Ag2ZnS2 (space group P21/c); HSE06; calculated minimum direct band gap: 1.684 eV
RuPtAl2 (space group P4/mmm); LDA; formation enthalpy: -0.92 eV per atom
Ba2Ag4Sn3Pb (space group P-4m2); PET-OMAD-S (machine-learned potential); min. optical phonon freq. at Γ (imag. as negative): 12.09 cm^-1
BaInTe2F (space group P4/mmm); PBEsol; bulk modulus B_0: 47 GPa
NiSnCl6 (nickel hexachlorostannate) (space group R-3); HSE06 (remark: doubtful: it includes the strain energy of another functional's geometry); formation enthalpy: -0.96 eV per atom
ZnGeP2 (space group Aem2); EV93; strong-absorption onset (α = 10 μm⁻¹): 2.147 eV; optical reflectivity at a wavelength of 589 nm: 36.05 %; refractive index at 589 nm: 3.955; extinction coefficient k at 589 nm: 0.431; refractive index at 193 nm: 1.661; extinction coefficient k at 193 nm: 2.693; vs experiment: ZnGeP2 (chalcopyrite, I-42d): refractive index 3.1 (mid-infrared)
CuV2O6 (copper metavanadate) (space group P-1); PBEsol+SOC; magnetic moment per atom: 0.11 Bohr magnetons per atom
C3H7SbO2 (space group P-1); HSE06+D3; volume per atom: 12.3 Å³/atom
TaCo5Al4 (space group P4/mmm), at a pressure of 12 GPa; LDA; density of electronic states g(E) within roughly 0.2 eV on either side of the Fermi level: 0.360 states/eV per atom
ScCu3AlO6 (space group R3m); MACE-MPA-0 (machine-learned potential); volume per atom: 11.3 Å³/atom
Ni2P (dinickel phosphide) (space group I4/mcm); HSE12s; calculated band-gap energy: 0.00 eV; vs experiment: Ni2P (P-62m): band gap 0 eV (metallic, no gap)
AgI4 (space group C2/m); LAK (remark: doubtful: it includes the strain energy of another functional's geometry); formation enthalpy: -0.29 eV per atom
La2Y3LuO9 (space group P3m1), under uniaxial strain of -1.2% in the [0001] direction; HSE06@PBE; calculated band-gap energy: 5.72 eV
Cu2ZnSiSSe3 (space group Cm), Cm-ordered, unlike-pair fraction 50%; AM05 (remark: doubtful: it includes the strain energy of another functional's geometry); formation enthalpy: -0.33 eV per atom
TaNbAs2 (space group Imm2); PBEsol; formation enthalpy: -0.68 eV per atom
ZrNiPdSi2 (space group I-4m2); AM05; calculated band-gap energy: 0.00 eV
C4H20Cl6Ir2O6 (space group P-1), +0.8% biaxial strain parallel to (001); HSE06+D3(BJ) (remark: doubtful); hole eff. mass (directional harmonic avg.): 7.323 m_0
Cu2TiSe2Te (space group Imm2), -1.5% biaxial strain parallel to (001); HSE06; volume per atom: 23.5 Å³/atom
RbZrBr3 (space group P63/mmc); r2SCAN; formation enthalpy: -1.70 eV per atom
CaSnSb2 (space group I-42d); PET-OMAD-S (machine-learned potential) (remark: without LO-TO splitting); highest Γ-point phonon frequency: 204 cm^-1
Rb4KNaBi2 (space group P-6m2); r²SCAN+D4 (remark: doubtful: the gap is so narrow that the bands may be inverted); m_e*: 0.09 m_0
LiCaLuF6 (space group P3); PET-MAD-S 1.6 (machine-learned potential); shear modulus (VRH average): 46.36 GPa; modulus of elasticity (Hill average): 118.1 GPa; elastic stiffness constant C11: 126.8 GPa; elastic stiffness constant C12: 55.60 GPa; elastic stiffness constant C13: 63.74 GPa; elastic stiffness constant C33: 173.0 GPa
WMo2Te6 (space group P-6m2); r2SCAN (remark: doubtful: it includes the strain energy of another functional's geometry); formation enthalpy: -0.25 eV per atom
MgSc2Ir (space group P4/mmm); WC; formation enthalpy: -0.55 eV per atom